DFT results

DFT (PBEsol) run on ZnCdS2 [Cmc21], Sb on the Cd site, 12.5% Sb-doped, at a (10-10) biaxial strain of -2% (ordered structure's axes) (remark: doubtful) finished: total magnetic moment per cell = 0.408 μB, maximum site-projected spin moment = 0.096 μB
rSCAN run on Mg2CdZnS4 [I-42m], Sb substituting for Zn, under +1.2% of biaxial strain in the (001) plane, 1 in 4 finished: total magnetic moment per cell = 1 μB, maximum site-projected spin moment = 0.262 μB
HSE06 hybrid DFT run on YAl7N8 [Cmmm], C substituting for N (site 2 of 3), 12.5% C (remark: doubtful) finished: total magnetic moment per cell = 0.923 μB
DFT (PBE) run on Al3LuO6 [R3], neutral vacancy on the Al sublattice (site 1 of 3), 40 atoms/cell finished: total magnetic moment per cell = 3.001 μB, maximum site-projected spin moment = 0.386 μB
PBEsol+D3(BJ) run on ZnCd4MgSe6 [Cm], neutral vacancy on the Cd sublattice (site 4 of 4), 36 atoms/cell (remark: doubtful: the moment doesn't fit the electron count, so bands are partly filled on this k-mesh) finished: total magnetic moment per cell = 0.944 μB, maximum site-projected spin moment = 0.238 μB
DFT (PBEsol) run on TaCs3O8 [I-42m], Cl on the O site (site 1 of 2), on 1 of 16 sublattice sites finished: total magnetic moment per cell = 1 μB, maximum site-projected spin moment = 0.407 μB
optB88-vdW run on ZnMgO2 [R3m], neutral vacancy on the Zn sublattice, 28 atoms/cell finished: total magnetic moment per cell = 2 μB, maximum site-projected spin moment = 0.258 μB
r²SCAN+D3(BJ) run on Sn2HfS5Se [P3m1], neutral Hf self-interstitial, 36 atoms/cell (remark: doubtful) finished: total magnetic moment per cell = 0.444 μB, maximum site-projected spin moment = 0.058 μB
rSCAN run on AlCsO2 [Fd-3m], Ge on the Al site, on 1 of 8 sublattice sites finished: total magnetic moment per cell = 1 μB, maximum site-projected spin moment = 0.200 μB
DFT-LDA run on CdI2-type MgI2 [P-3m1], neutral Mg-on-I antisite, 27 atoms/cell (remark: doubtful) finished: total magnetic moment per cell = 0.000 μB, maximum site-projected spin moment = 0.000 μB
vdW-DF-cx run on vacancy-ordered double perovskite SnCs2I6, neutral vacancy on the Cs sublattice, 36 atoms/cell (remark: doubtful) finished: total magnetic moment per cell = 0.000 μB, maximum site-projected spin moment = 0.000 μB
r2SCAN meta-GGA run on LiNbO2 [P63/mmc], F substituting for O, 1 in 16 (remark: doubtful) finished: total magnetic moment per cell = 0.125 μB, maximum site-projected spin moment = 0.018 μB